Computed values

crystal & space group & functional & result \\
\hline
trigonal ZnMnSe$_{2}$ & #156 & r²SCAN and PBEsol+U & maximum longitudinal piezoelectric stress coefficient 0.12 C/m²; maximum longitudinal piezoelectric strain constant 2.9 pC/N; highest shear-mode piezoelectric charge coefficient 5.2 pC/N; magnitude of the hydrostatic piezoelectric strain constant 0.5 pC/N; highest longitudinal piezoelectric coefficient g 34.2 mV m/N; maximum thickness-mode electromechanical coupling coefficient k_t² 0.2 % \\
ferroelectric CsH$_{2}$PO$_{4}$ & - & r²SCAN & maximum longitudinal piezoelectric stress coefficient 0.09 C/m²; maximum longitudinal piezoelectric strain constant 4.1 pC/N; highest shear-mode piezoelectric charge coefficient 7.2 pC/N; magnitude of the hydrostatic piezoelectric strain constant 2.8 pC/N; highest longitudinal piezoelectric coefficient g 78.8 mV m/N; maximum thickness-mode electromechanical coupling coefficient k_t² 0.5 % \\
monoclinic InAlTe$_{3}$ & #9 & r²SCAN+rVV10 and r²SCAN & maximum longitudinal piezoelectric stress coefficient 0.21 C/m²; maximum longitudinal piezoelectric strain constant 4.8 pC/N; highest shear-mode piezoelectric charge coefficient 9.3 pC/N; magnitude of the hydrostatic piezoelectric strain constant 2.7 pC/N; highest longitudinal piezoelectric coefficient g 50.6 mV m/N; maximum thickness-mode electromechanical coupling coefficient k_t² 0.9 % \\
HfZr2Pt4Sb4 & I-42m & r²SCAN & maximum longitudinal piezoelectric stress coefficient 0.05 C/m²; maximum longitudinal piezoelectric strain constant 0.4 pC/N; highest shear-mode piezoelectric charge coefficient 0.9 pC/N; magnitude of the hydrostatic piezoelectric strain constant 0.0 pC/N; highest longitudinal piezoelectric coefficient g 2.6 mV m/N; maximum thickness-mode electromechanical coupling coefficient k_t² 0.0 % \\
Ag2CuPO4 & P1 & r²SCAN & maximum longitudinal piezoelectric stress coefficient 1.05 C/m²; maximum longitudinal piezoelectric strain constant 17.0 pC/N; highest shear-mode piezoelectric charge coefficient 24.5 pC/N; magnitude of the hydrostatic piezoelectric strain constant 8.4 pC/N; highest longitudinal piezoelectric coefficient g 165 mV m/N; maximum thickness-mode electromechanical coupling coefficient k_t² 11.5 % \\
Zr3SnO8 & P-43m & r²SCAN & maximum longitudinal piezoelectric stress coefficient 2.26 C/m²; maximum longitudinal piezoelectric strain constant 38.9 pC/N; highest shear-mode piezoelectric charge coefficient 67.3 pC/N; magnitude of the hydrostatic piezoelectric strain constant 0.0 pC/N; highest longitudinal piezoelectric coefficient g 87.5 mV m/N; maximum thickness-mode electromechanical coupling coefficient k_t² 5.8 % \\
rhombohedral SiP$_{2}$S$_{6}$ & #146 & r²SCAN+rVV10 and r²SCAN & maximum longitudinal piezoelectric stress coefficient 0.26 C/m²; maximum longitudinal piezoelectric strain constant 3.8 pC/N; highest shear-mode piezoelectric charge coefficient 7.4 pC/N; magnitude of the hydrostatic piezoelectric strain constant 0.7 pC/N; highest longitudinal piezoelectric coefficient g 38.4 mV m/N; maximum thickness-mode electromechanical coupling coefficient k_t² 0.5 % \\
tetragonal Y$_{2}$Cu$_{2}$O$_{2}$TeSe & #99 & r²SCAN & maximum longitudinal piezoelectric stress coefficient 0.21 C/m²; maximum longitudinal piezoelectric strain constant 3.1 pC/N; highest shear-mode piezoelectric charge coefficient 6.9 pC/N; magnitude of the hydrostatic piezoelectric strain constant 1.4 pC/N; highest longitudinal piezoelectric coefficient g 19.8 mV m/N; maximum thickness-mode electromechanical coupling coefficient k_t² 0.3 % \\
tetragonal MnCrAsO$_{6}$ & #102 & r²SCAN+U and HSE06 & maximum longitudinal piezoelectric stress coefficient 0.16 C/m²; maximum longitudinal piezoelectric strain constant 0.5 pC/N; highest shear-mode piezoelectric charge coefficient 1.0 pC/N; magnitude of the hydrostatic piezoelectric strain constant 0.4 pC/N; highest longitudinal piezoelectric coefficient g 4.1 mV m/N; maximum thickness-mode electromechanical coupling coefficient k_t² 0.1 % \\
tetragonal MnGaAlSe$_{4}$ & #82 & r²SCAN+rVV10 and HSE06 & maximum longitudinal piezoelectric stress coefficient 0.12 C/m²; maximum longitudinal piezoelectric strain constant 2.1 pC/N; highest shear-mode piezoelectric charge coefficient 6.1 pC/N; magnitude of the hydrostatic piezoelectric strain constant 0.0 pC/N; highest longitudinal piezoelectric coefficient g 28.9 mV m/N; maximum thickness-mode electromechanical coupling coefficient k_t² 0.2 % \\
rhombohedral Zn$_{3}$BeS$_{4}$ & #160 & r²SCAN & maximum longitudinal piezoelectric stress coefficient 0.10 C/m²; maximum longitudinal piezoelectric strain constant 0.9 pC/N; highest shear-mode piezoelectric charge coefficient 1.5 pC/N; magnitude of the hydrostatic piezoelectric strain constant 0.1 pC/N; highest longitudinal piezoelectric coefficient g 12.4 mV m/N; maximum thickness-mode electromechanical coupling coefficient k_t² 0.1 % \\
CaLa2B10O19 & C2 & r²SCAN & maximum longitudinal piezoelectric stress coefficient 0.42 C/m²; maximum longitudinal piezoelectric strain constant 4.9 pC/N; highest shear-mode piezoelectric charge coefficient 10.5 pC/N; magnitude of the hydrostatic piezoelectric strain constant 2.4 pC/N; highest longitudinal piezoelectric coefficient g 62.1 mV m/N; maximum thickness-mode electromechanical coupling coefficient k_t² 1.3 % \\
monoclinic CdZnSe$_{2}$ & #8 & r²SCAN+rVV10 and r²SCAN & maximum longitudinal piezoelectric stress coefficient 0.19 C/m²; maximum longitudinal piezoelectric strain constant 3.2 pC/N; highest shear-mode piezoelectric charge coefficient 5.9 pC/N; magnitude of the hydrostatic piezoelectric strain constant 0.2 pC/N; highest longitudinal piezoelectric coefficient g 37.4 mV m/N; maximum thickness-mode electromechanical coupling coefficient k_t² 0.4 % \\
monoclinic P$_{2}$Se$_{2}$O$_{9}$ & #9 & r²SCAN & maximum longitudinal piezoelectric stress coefficient 0.84 C/m²; maximum longitudinal piezoelectric strain constant 13.5 pC/N; highest shear-mode piezoelectric charge coefficient 31.3 pC/N; highest longitudinal piezoelectric coefficient g 63.5 mV m/N; maximum thickness-mode electromechanical coupling coefficient k_t² 3.8 %; max. thickness-shear k² 10.1 % \\
orthorhombic PtSnS & #29 & r²SCAN & maximum longitudinal piezoelectric stress coefficient 0.23 C/m²; maximum longitudinal piezoelectric strain constant 1.6 pC/N; highest shear-mode piezoelectric charge coefficient 2.9 pC/N; magnitude of the hydrostatic piezoelectric strain constant 0.6 pC/N; highest longitudinal piezoelectric coefficient g 7.6 mV m/N; maximum thickness-mode electromechanical coupling coefficient k_t² 0.1 % \\
tetragonal CuGa$_{2}$AsS$_{2}$ & #119 & r²SCAN & maximum longitudinal piezoelectric stress coefficient 0.03 C/m²; maximum longitudinal piezoelectric strain constant 0.2 pC/N; highest shear-mode piezoelectric charge coefficient 1.4 pC/N; magnitude of the hydrostatic piezoelectric strain constant 0.0 pC/N; highest longitudinal piezoelectric coefficient g 2.2 mV m/N; maximum thickness-mode electromechanical coupling coefficient k_t² 0.0 % \\
monoclinic BaBi$_{2}$Ga$_{2}$O$_{7}$ & #5 & r²SCAN & maximum longitudinal piezoelectric stress coefficient 0.44 C/m²; maximum longitudinal piezoelectric strain constant 7.9 pC/N; highest shear-mode piezoelectric charge coefficient 14.1 pC/N; magnitude of the hydrostatic piezoelectric strain constant 9.4 pC/N; highest longitudinal piezoelectric coefficient g 87.9 mV m/N; maximum thickness-mode electromechanical coupling coefficient k_t² 2.8 % \\
diaboleite (Pb2Cu(OH)4Cl2) & - & r²SCAN+rVV10 and HSE06 & maximum longitudinal piezoelectric stress coefficient 0.06 C/m²; maximum longitudinal piezoelectric strain constant 1.0 pC/N; highest shear-mode piezoelectric charge coefficient 1.8 pC/N; magnitude of the hydrostatic piezoelectric strain constant 1.5 pC/N; highest longitudinal piezoelectric coefficient g 10.7 mV m/N; maximum thickness-mode electromechanical coupling coefficient k_t² 0.1 % \\
rhombohedral BaBi$_{3}$Fe$_{3}$TiO$_{12}$ & #146 & r²SCAN+U and HSE06 & maximum longitudinal piezoelectric stress coefficient 4.77 C/m²; maximum longitudinal piezoelectric strain constant 73.6 pC/N; highest shear-mode piezoelectric charge coefficient 146 pC/N; magnitude of the hydrostatic piezoelectric strain constant 28.7 pC/N; highest longitudinal piezoelectric coefficient g 105 mV m/N; maximum thickness-mode electromechanical coupling coefficient k_t² 34.6 % \\
wurtzite BeTe & - & r²SCAN & maximum longitudinal piezoelectric stress coefficient 0.37 C/m²; maximum longitudinal piezoelectric strain constant 3.0 pC/N; highest shear-mode piezoelectric charge coefficient 3.9 pC/N; magnitude of the hydrostatic piezoelectric strain constant 0.5 pC/N; highest longitudinal piezoelectric coefficient g 40.2 mV m/N; maximum thickness-mode electromechanical coupling coefficient k_t² 1.3 % \\
Ba4Nb2TeO12 & R3m & r²SCAN & maximum longitudinal piezoelectric stress coefficient 1.83 C/m²; maximum longitudinal piezoelectric strain constant 20.9 pC/N; highest shear-mode piezoelectric charge coefficient 40.6 pC/N; magnitude of the hydrostatic piezoelectric strain constant 6.0 pC/N; highest longitudinal piezoelectric coefficient g 68.2 mV m/N; maximum thickness-mode electromechanical coupling coefficient k_t² 7.4 % \\
orthorhombic La$_{3}$ScO$_{6}$ & #36 & r²SCAN & maximum longitudinal piezoelectric stress coefficient 0.29 C/m²; maximum longitudinal piezoelectric strain constant 3.3 pC/N; highest shear-mode piezoelectric charge coefficient 7.7 pC/N; magnitude of the hydrostatic piezoelectric strain constant 0.1 pC/N; highest longitudinal piezoelectric coefficient g 21.5 mV m/N; maximum thickness-mode electromechanical coupling coefficient k_t² 0.3 % \\
Ag2PbGeS4 & Ama2 & r²SCAN & maximum longitudinal piezoelectric stress coefficient 1.74 C/m²; maximum longitudinal piezoelectric strain constant 50.9 pC/N; highest shear-mode piezoelectric charge coefficient 113 pC/N; magnitude of the hydrostatic piezoelectric strain constant 41.7 pC/N; highest longitudinal piezoelectric coefficient g 150 mV m/N; maximum thickness-mode electromechanical coupling coefficient k_t² 23.5 % \\
Pr4O4Se3 & Amm2 & r²SCAN & maximum longitudinal piezoelectric stress coefficient 1.03 C/m²; magnitude of the hydrostatic piezoelectric strain constant 0.6 pC/N; highest longitudinal piezoelectric coefficient g 171 mV m/N; maximum thickness-mode electromechanical coupling coefficient k_t² 4.1 %; max. thickness-shear k² 35.9 %; largest thin-film piezoelectric coefficient e$_{31}$,f 2.29 C/m² \\